Simulation summary

Within RPBE ΔSCF on r²SCAN+rVV10 geometries, a surface Co atom (bonded to 9 Co, and to C of the adsorbate; level with the adsorbate-free surface's top heavy atom; one of 6 alike) beside reacted Mo(CO)6 (split into C5MoO5 (on Co) and CO (on Co)) on pristine cobalt (0001) substrate (1.19 nm⁻² coverage) (remark: its lab check passed, but had no case like this; other products may be lower; about the mean of a spin-split line) is found to have a Co 2p3/2 CLS relative to the substrate component of -0.15 eV.